First-principles data

glassy InGaZnO4, O atom (bonded to 2 Ga and 1 Zn; 3.49 Å from the defect) at an O vacancy (charge +2; the missing O was bonded to 1 Ga and 2 Zn; nearest metals Zn at 2.0 Å, Zn at 2.0 Å, Ga at 2.6 Å, Ga at 2.9 Å and In at 3.7 Å) by HSE06 on r2SCAN geometries (remark: such values missed their lab check; a learned potential made the glass; includes a lasting rearrangement of the glass) => quadrupole coupling C_Q of ¹⁷O 4.77 MHz